compound, symmetry, functional, static dielectric constant ε_0
tetraindium triselenide (In4Se3), No. 58, r2SCAN and r2SCAN+rVV10, 27.3
NiVP2O8, No. 11, PBEsol+U, 9.9
RhAsS, No. 198, DFT (r2SCAN), 20.1
Zn2CuF6, No. 136, r2SCAN and HSE06, 7.2
La3BO3S3, No. 2, DFT (r2SCAN), 16.2
NiAg3F6, No. 14, r2SCAN+U and HSE06, 8.0
AsS2, No. 4, r2SCAN and r2SCAN+rVV10, 10.3
Ga2CaTe4, No. 66, r2SCAN and r2SCAN+rVV10, 14.7
AgBiOF2, Cmcm, DFT (r2SCAN), 23.3
ScYO2S, No. 99, DFT (r2SCAN), 13.2
MnMgBiO6, No. 2, r2SCAN+U and HSE06, 32.9
V4O13As2, No. 1, r2SCAN and HSE06, 12.1
Y2GeTe4, No. 12, r2SCAN and r2SCAN+rVV10, 46.0
GeAsP, No. 5, r2SCAN and r2SCAN+rVV10, 9.6
scheelite-type sodium rhenate(VII), -, DFT (r2SCAN), 7.1
InCuSiSe4, No. 82, r2SCAN and r2SCAN+rVV10, 10.1